Computed values

the reaction Ru(dmbd)(CO)3* → Ru(CO)3* + dmbd* on Ru(0001), dmbd: 2,3-dimethylbutadiene | harmonic transition-state theory on optB88-vdW//rev-vdW-DF2 (remark: the same calculation in rev-vdW-DF2 missed its lab check on barriers; a ligand is bound by another atom than usual; the path may rise further; only an estimate, as no saddle converged) | common logarithm of the rate constant of the back reaction in s⁻¹ per site, at 300 °C and unit coverages: -1.7
AlOs [Pm-3m], unsupported 0.78-nm-thick nanosheet with (111) faces, made, 9-atomic-layer slab, Al termination on both surfaces, 300 K, current ∥ [1-21] | PBEsol on rescaled r2SCAN geometries (remark: not checked against measurements) | ballistic conductance per unit width: 8.06 G₀/nm | conductance per unit cross-section in the ballistic limit: 0.803 ×10¹⁵ S/m² | area-normalized ballistic conductance relative to bulk: 0.582 | CRTA conductivity divided by the bulk value at identical τ: 0.265
reaction AlH2(Cp)* → AlH(Cp)* + H* on Al/Cu-terminated θ-CuAl2(101) | rev-vdW-DF2 (remark: this method missed its lab check; an earlier saddle may be higher) | Ea from the adsorbed reactant: 0.07 eV | transition-state energy relative to the gas-phase reactant: -1.47 eV
nickel monoaluminide [Pm-3m], O at a vacancy of Ni near Ni on Al's site | DFT (PBEsol) (remark: not checked against measurements) | formation energy relative to that of off-center O on Al's site: -1.39 eV
copper [Fm-3m], Fe_Cu at the unstable stacking fault along the 1/2[1-10] slip path on (110) | PBEsol on r2SCAN geometries (remark: not checked against measurements) | segregation energy at the site closest to the fault plane (negative = bound): 0.089 eV
B-doped silica glass with B/Si = 4/15 (simulated as Si30B8O72), one He atom | PBE0-D3(BJ) on r2SCAN+rVV10 geometries (remark: not checked against measurements; the glass is a bond-switching model) | insertion energy at the most favorable site (from the gas phase, negative when bound, median across 5 cells): -0.05 eV
AlN(0001), with three F for every four top Al atoms, surface Al atom (bonded to 3 N, and to C of the adsorbate; 1.7 Å below the adsorbate-free surface's top heavy atom; one of 2 alike) beside intact adsorbed AlMe3, coverage 1.00 per nm² | r2SCAN+rVV10 (remark: the slab has an unscreened polarization field; a bond of the surface opens) | shortest Al–N bond length: 1.89 angstrom | max. Al-N bond distance: 1.91 angstrom | Al–C bond length to the adsorbate: 2.08 angstrom
A-lanthanum oxide, point defect Sb_La, charge +1, spin 1/2, about C3v symmetry, nucleus: O with 1 Sb at 1.99 Å and 3 La at 2.53 to 2.66 Å, 1.99 Å from the atom with the most spin, mean of 3 alike | PBEsol on HSE06 geometries (remark: this charge is never the stable one) | a_iso(¹⁷O): -48.3 MHz | A_dip(¹⁷O) (A∥ = A_iso + 2A_dip): -22.9 MHz | ¹⁷O quadrupolar coupling constant CQ: -5.18 MHz | N↑ − N↓ in the atom's Voronoi cell: 0.150 electrons
cobalt aluminide [Pm-3m], randomly distributed C interstitials, 11.8 per 100 host sites, ferromagnetic initial configuration, static lattice, directionally averaged | PBEsol + Kubo-Greenwood (remark: not checked against measurements; a cell changed shape, which a film might not allow; not fully relaxed) | spin-up residual resistivity (spin parallel to the initial moments): 270 uOhm cm | spin-down residual resistivity (spin antiparallel to the initial moments): 440 uOhm cm
amorphous 5:1:6 indium-gallium-zinc oxide, In atom (bonded to 6 O at 2.07 to 2.58 Å), quenched, defect-free, sample ID 6 | LAK on r2SCAN geometries (remark: such values missed their lab check, which had only other elements; a learned potential made the glass) | ¹¹⁵In quadrupolar coupling constant C_Q: 245 MHz
initially bare GaN(10-10), after adsorbing 6.1 Cl per nm², reaction 1/2 Cl2(g) → Cl(surface), 0.99 nm² cell | rev-vdW-DF2//r2SCAN+rVV10 (remark: not checked against measurements; a rebuilt layer, which a real surface needn't reach) | average reaction energy from zero to this coverage: -1.48 eV | coverage-averaged reaction energy, 4.1 nm⁻² → this coverage: -1.55 eV
bare Al(111), C atom (in CH3; bonded to 3 H, and to Al of the surface) of the adsorbed product of the step Pt(MeCp)Me3 → Pt(MeCp)Me2* + Me*, coverage 0.91 per nm² | r2SCAN on r2SCAN+rVV10 geometries (remark: the product may have lower forms) | Bader charge on C in the ground state: -0.70 e | Q_Bader of C (final state, incl. core-hole charge): -1.34 e | extra electrons in the adsorbate's Bader volumes with the core hole relative to the ground state (overestimate of charge transfer): 0.44
4H-silicon carbide [P6_3mc], silicon-site beryllium adjacent to silicon-site vanadium, 4H polytype, charge 0, spin 1/2, on the hexagonal site of Si and the quasi-cubic site of Si, about C1 symmetry, nucleus: V with 4 C at 1.85 to 1.97 Å, part of the defect, 4.45 Å from the atom with the most spin | PBEsol on HSE06 geometries | N↑ − N↓ in the atom's Voronoi cell: 0.012 electrons
single S adatom on the Zr(0001) surface | DFT (PBEsol) | distance to the closest Zr atom at the transition state for the easiest surface hop: 2.51 angstrom | transition-state height above the clean surface's topmost atom, for the lowest-barrier hop: 1.78 angstrom | abs(ms) of the adatom from Hirshfeld partitioning, saddle point of the lowest-barrier hop: 0.00 μ_B
monoclinic gallium oxide, point defect Ir_Ga, at the Ga site with 6 O neighbors (average distance 2.00 Å), spin moment 1 μB in the +1 charge state and 0 μB in the 0 charge state | DD-r2SCAN | offset ΔQ of the potential energy curve minima for charge states +1 and 0: 1.28 amu^½ Å | largest atomic displacement between the +1 and 0 charge states: 0.08 angstrom
clean (110) face of GaAs, reaction H2S(g) → SH* + H* (dissociative adsorption; SH goes to the Ga atom and H to the As atom) at two bonded surface atoms (bare Ga and bare As), periodic surface cell, 1.35 nm² | transition-state theory on ωB97M-V//r2SCAN+rVV10 (remark: r2SCAN+rVV10 missed its lab check on barriers) | log₁₀ of the rate of crossing the barrier from the gas, per free site, in s⁻¹, at p = 1 Torr and T = 400 °C: -1.0 | log₁₀ of the rate of crossing the barrier from the gas, per free site, in s⁻¹, at p = 1 Torr and T = 550 °C: -0.3 | log₁₀ of the rate of crossing the barrier from the gas, per free site, in s⁻¹, at p = 1 Torr and T = 700 °C: 0.1 | lg(k/s⁻¹), adsorbed state → TS, at 400 °C: 4.6 | lg(k/s⁻¹), adsorbed state → TS, at 550 °C: 6.1 | lg(k/s⁻¹), adsorbed state → TS, at 700 °C: 7.2
titanium disilicide [Cmcm], vacancy-mediated migration of magnesium, on the Si site, paired with a V_Si, axes a < c < b | PBEsol on r2SCAN geometries (remark: the same calculation in r2SCAN missed its lab check) | extrinsic diffusion activation energy (fixed vacancy concentration): 0.58 eV
clean (111) surface of Cu2O, C atom (bonded to O and 2 C; one of 2 alike) of intact adsorbed acetylacetone (enol), coverage = 0.81/nm2 | r2SCAN on r2SCAN+rVV10 geometries (remark: another termination may be more stable; the surface is metastable, as it has a lower form; includes a rearrangement of the slab) | Bader charge on C in the ground state: 0.77 e | CLS_max − CLS_min for C 1s over like atoms (initial state): 0.11 eV
the reaction AlH(CH3)* → AlH* + CH3* on Al/Cu-terminated η2-CuAl(001) (axes b < c < a) | r2SCAN+rVV10//rev-vdW-DF2 (remark: the same calculation in rev-vdW-DF2 missed its lab check; the barrier may be too low, as DFT didn't follow the whole path) | Ea from the adsorbed reactant: 0.90 eV
gaseous HfH2F2 | ωB97X-D3(BJ) | μ: 0.32 D
a-SiO2 (4.1 OH/nm²), band of the Si-O stretch of O bonded to Hf and Si (mixed with the antisymmetric Hf-O stretch of O bonded to Hf and Si; the lower in wavenumber of 2 such; one mode per cell) at the reacting site before the step (O)2HfCl2* + H2O → (O)2HfCl(OH)* + HCl (earlier: HfCl4 binds at O-H and loses Cl as HCl, then the grafted group loses Cl as HCl to another O-H), supercell cross-section 1.5 nm² | DFT (PBEsol) (remark: such values missed their lab check in r2SCAN+rVV10; one small patch, and a learned potential made the glass) | harmonic normal-mode frequency: 994 cm-1
rutile TiO2 [P42/mnm], Ir on Ti's site, net spin 1 μB at charge 0 and 0 μB at charge -1 | HISS (remark: depends on the cell's size; the host also self-traps holes; such values missed their lab check) | vertical photoluminescence energy for hole capture at charge -1: 1.64 eV | vertical photoionization energy for hole emission from charge state 0: 3.16 eV
nickel monosilicide [Pnma], randomly distributed substitutional Cl on Si sites, 3.1 defects per 100 lattice sites, i.e. 6% of the Si sublattice | DFT (PBEsol) | closest Cl···Cl contact: 2.95 angstrom | minimum Cl–Si nearest-neighbor distance: 2.79 angstrom | minimum Cl–Ni nearest-neighbor distance: 2.20 angstrom | closest Si···Si contact: 2.55 angstrom | minimum Si–Ni nearest-neighbor distance: 2.21 angstrom | closest Ni···Ni contact: 2.50 angstrom
clean (111) surface of Rh, reaction BH3 → BH2* + H* (dissociative adsorption), periodic surface cell, 0.99 nm² | r2SCAN+rVV10 (remark: other bonds change too; r2SCAN+rVV10's magnetism here may be an artefact; the saddle covers only a later part of the step) | transition-state interatomic distance of the B–H bond broken in the reaction: 1.91 angstrom | lower bound on the magnitude of the imaginary frequency at the transition state: 316 cm-1
aqueous-phase Si-C oxidation of Si(OH)2F-CH2SiH3 (cluster model of either SiC or SiCO) by HO2⁻, microsolvated by 3 additional H2O, c(etchant) = 1 mol/L, oxidation in multiple steps | ωB97M-V/SMD//B3LYP-D4 (remark: this method missed its lab check) | reactant complex (RC) electronic energy relative to infinitely separated reactants: -83.1 kJ mol⁻¹ | electronic energy of the first transition state (Si-O bond formation) relative to the separated reactants: -57.0 kJ mol⁻¹ | Eel(adduct intermediate) − Eel(separated reactants): -84.5 kJ mol⁻¹ | electronic energy of the product complex relative to the isolated reactants: -394.6 kJ mol⁻¹
niobium nitride [P-6m2], point defect Ir_Nb | DFT (r2SCAN) | Ir Bader charge: 0.28 e | atomic magnetic moment of iridium: 0 μ_B | Ω_rel: 0.4 Å^3 | minimum Ir-N distance: 2.16 angstrom | minimum Ir-Nb distance: 2.68 angstrom
clean (110) surface of In0.5Ga0.5As, O atom (bonded to C, and to Ga of the surface; accepting an H bond from O) of intact adsorbed hexafluoroacetylacetone (enol), coverage = 0.69/nm2 | PBEsol ΔSCF on r2SCAN+rVV10 geometries (remark: its lab check passed, but had no case like this; the alloy is an ordered stand-in) | BE(O 1s) relative to E_vac of the surface prior to adsorption (single-line experimental calibration): 536.34 eV
amorphous Si2N2O with 1.7 NH2, 3.4 OH and 3.4 NH per nm², etch step (*N)(*O)2Si(NH2) + HF(g) → (*O)2SiF(NH2) + *NH (HF breaking the Si-N back bond), at the Si that starts bonded to O at 1.63, O at 1.64, N at 1.71 and N at 1.72 Å, whose 1.72 Å bond breaks, 1.18 nm² cell | transition-state theory on r2SCAN+rVV10 (remark: this method missed its lab check on barriers; a lower path may exist; its edge-sharing tetrahedra may be unusually reactive; one patch of a glass that a learned potential made; one site of one small amorphous model; the surface is metastable, as it has a lower form) | base-10 logarithm of the reaction rate in s⁻¹ per unoccupied site, starting from the gaseous reactant at 1 Torr and 250 °C: -1.4 | base-10 logarithm of the reaction rate in s⁻¹ per unoccupied site, starting from the gaseous reactant at 1 Torr and 600 °C: 0.1 | log₁₀[k(25 °C)/s⁻¹] for reaction from the adsorbed complex: -9.4 | log₁₀[k(250 °C)/s⁻¹] for reaction from the adsorbed complex: 0.2 | log₁₀[k(600 °C)/s⁻¹] for reaction from the adsorbed complex: 5.4
vacancy-compensated Al-doped Hf0.5Zr0.5O2 in the antipolar Pbca structure, 12.5% Al on cation sites, 3.12% V_O on O sites, epitaxial constraint: polar phase (001), biaxial strain 0%, orientation of lowest energy for this phase, 1 SQS, Hf14Zr14Al4O62 | HSE06 on r2SCAN+rVV10 geometries (remark: not checked against measurements; a more distorted form of the stress-free polar phase is lower) | HOMO energy relative to the polar Pca2_1 film, anion-aligned: 0.09 eV | conduction band minimum relative to that of the polar Pca21 film (aligned at the anions): 0.50 eV
substrate-free HfO2 film 8 cation layers thick, cut parallel to the (110) plane of the tetragonal P42/nmc crystal, indices defined for lattice constants 3.6, 3.6, 5.2 Å, nothing adsorbed | r2SCAN+rVV10 (remark: the same calculation in HSE06 missed its lab check; it may have no barrier to the lower form; only metastable; the k-mesh can miss a band edge) | ionisation energy from the bulk band edge (face with the higher vacuum level): 8.20 eV | depth of the bulk valence band maximum below the lower of the two surface vacuum levels: 8.13 eV
encounter complex in the gas-phase protolytic reaction of Ga(C2H5)3 with CH3SH yielding Ga(C2H5)2(CH3S) and C2H6, spin multiplicity 1 | ωB97X-D3(BJ) | Ga–C distance (bond broken in the reaction): 2.00 angstrom | Ga-C Mayer bond order (bond broken by the reaction): 0.99 | H–S distance (bond broken in the reaction): 1.34 angstrom | H-S Mayer bond order (bond broken by the reaction): 0.95 | r_Ga–S (bond formed during the reaction): 2.58 angstrom | Mayer bond order for the gallium–sulfur bond established in the course of the reaction: 0.36
amorphous oxide of Ga and Zn in the atomic ratio 1:5, Ga atom (neighbours O at 1.83, 1.83 and 1.85 Å; H at 1.61 Å; nearest metal Zn at 2.89 Å; 1.61 Å from the defect) at an O vacancy holding two H (charge +2; as one H on metal and a hydroxyl; the missing O was bonded to 1 Ga and 3 Zn; nearest metals Ga at 1.8 Å, Zn at 1.9 Å, Zn at 2.5 Å, Ga at 3.2 Å and Zn at 3.2 Å) | LAK ΔSCF on r2SCAN geometries (remark: not checked against measurements; a learned potential made the glass; without the cell's charged background, about 0.2 eV higher per unit of positive charge) | Ga 2p chemical shift in binding energy, referenced to the average of all Ga sites in the defect-free film: 0.39 eV